Calculated properties

crystal & space group & case & method & remark & result \\
\hline
Si₇C & Pm, No. 6 & using the Ge₇C cell parameters & HSE06 & doubtful & calculated energy band gap 0.2 eV \\
ordered Ge₀.₂₅Si₀.₇₅ & Cmcm, No. 63 & (001) in-plane biaxial strain of -2.25% & PBEsol on HSE06 bands + SOC & doubtful & mean mobility of electrons over crystal directions at room temperature 678.6 cm²/Vs; mean electron mobility in the plane of strain at room temperature 285.5 cm²/Vs; electron mobility perpendicular to the strained plane at room temperature 1465 cm²/Vs; p-type carrier mobility at room temperature (orientational average) 2013 cm²/Vs; average μ_h in the strain plane at room temperature 2804 cm²/Vs; hole drift mobility perpendicular to the plane of strain (T = 300 K) 430.2 cm²/Vs \\